Computed values

When hexagonal WMoTe₄ (P6̄m2, hexagonal) is calculated with DFT-LDA, the mean electron effective mass is 0.41 electron masses. When orthorhombic RbKAl₂H₈ (Cmmm, orthorhombic) is calculated with GGA-PBEsol, the mean electron effective mass is 0.39 electron masses. When tetragonal GeSi₇ (P4̄m2, tetragonal) (-3% biaxial strain in the (001) plane) is calculated with r²SCAN, the mean electron effective mass is 0.40 electron masses. When monoclinic HfSiN₂O (P2₁, monoclinic) is calculated with GGA-PBE (remark: doubtful), the mean electron effective mass is 2.88 electron masses. When rhombohedral Ge₅Si₃ (R3m, rhombohedral) (+2.25% uniaxial strain along [0001]) is calculated with GGA-PBEsol, the mean electron effective mass is 0.17 electron masses. When Ba2BiTaO6 (Pmm2) (on the lattice of Pb2BiTaO6) is calculated with r2SCAN+rVV10, the mean electron effective mass is 0.95 electron masses. When Sc4AlInN6 (Pm) is calculated with GGA-PBEsol (remark: doubtful), the mean electron effective mass is 0.38 electron masses. We ran r2SCAN+D3(BJ) on tetragonal tellurium dibromide (P4₂/mnm, tetragonal) and found that its mean electron effective mass is 0.47 electron masses. We ran DFT-LDA on rhombohedral Ga₃AlO₆ (R3, rhombohedral) (+1.5% biaxial strain in the (0001) plane) and found that its mean electron effective mass is 0.24 electron masses. When trigonal HfSeS (P3̄m1, trigonal) (+3% biaxial strain in the (0001) plane) is calculated with r2SCAN+rVV10, the mean electron effective mass is 0.61 electron masses. When hexagonal germanium dioxide is calculated with DFT-LDA, the mean electron effective mass is 0.43 electron masses. We ran GGA-PBEsol on monoclinic indium oxide (C2/m, monoclinic) (+2% biaxial strain in the (100) plane, other dimensions held) and found that its mean electron effective mass is 0.14 electron masses. In experiments on unstrained In2O3 (Ia-3), the electron mass is 0.3 m_e (crystalline).